First-principles data

Q: What does DD-PBE0 on r2SCAN geometries give for an isolated Zn atom dissolved in bond-switching-generated amorphous SiO₂ of standard density (charge state q = +2, electron chemical potential at midgap, average over the cells' most stable sites) (remark: not checked against measurements; the glass is a bond-switching model)?
A: The solution energy (against a free Zn atom) is 0.15 eV.

Q: What does ωB97M-V/SMD//B3LYP-D4 give for the second transition state in the aqueous cleavage of the Si-O bond of Si(OH)2-O in the ring Si(OH)2O(Si(OH)2O)3 (a cluster model of SiO2) by HF (3 further explicit waters, etchant at 1 mol/L, associative path; at this point: H transfer)?
A: The Si-O Wiberg bond order (bond to the leaving group) is 0.56, the intrinsic atomic orbital charge on the central Si is 1.94 e and the intrinsic atomic orbital charge on the leaving O is -1.04 e.